Sr4Bi2S (space group #139); DFT-HSE06; theoretical E_gap: 0.8 eV
InGaCdO4 (space group R3m); r2SCANh; theoretical E_gap: 2.0 eV
TiCr5Al2 (space group #115), constrained to the TiCr5Ga2 lattice; DFT-r2SCAN; theoretical E_gap: 0.0 eV
Pd2BiTe (space group #187), uniaxially strained by -2.4% along [1-100]; DFT-r2SCAN; theoretical E_gap: 0.0 eV
C6H8N2 (space group #14), under 6 GPa pressure; GW (G0W0@r2SCAN); theoretical E_gap: 4.5 eV
LaCo2 (space group #227), ferromagnetic configuration; DFT (LDA); theoretical E_gap: 0.0 eV
Pb3SnTe4 (space group #12), +1% biaxial (001) strain at constant perpendicular cell length; MS2; theoretical E_gap: 0.6 eV
Ni2AgCu5 (space group #25), under uniaxial strain of -3% in the [100] direction, other dimensions fixed; HISS; theoretical E_gap: 0.0 eV
Hf3Si3N8 (space group #146), +4.5% biaxial (0001) strain at constant perpendicular cell length; HSE06@PBE; theoretical E_gap: 3.7 eV
orthorhombic dibismuth triselenide; DFT-PBEsol; theoretical E_gap: 0.9 eV; vs observed: Bi2Se3 (rhombohedral, R-3m): band gap 0.3 eV (single crystal)
SrTa2V2O11 (space group #8); RS-DDH; theoretical E_gap: 4.7 eV
WCo4Al3 (space group I4/mmm); DFT-HSE06; theoretical E_gap: 0.0 eV
BaSrHfS4 (space group #65); AK13; theoretical E_gap: 1.5 eV
SnAu2F8 (space group P-1); B3LYP; theoretical E_gap: 3.3 eV
Ta3Os (space group #223), uniaxially strained by +0.75% along [110]; DFT-r2SCAN; theoretical E_gap: 0.0 eV
Zr2PdMn3Al2 (space group #156); DFT-PBEsol; theoretical E_gap: 0.0 eV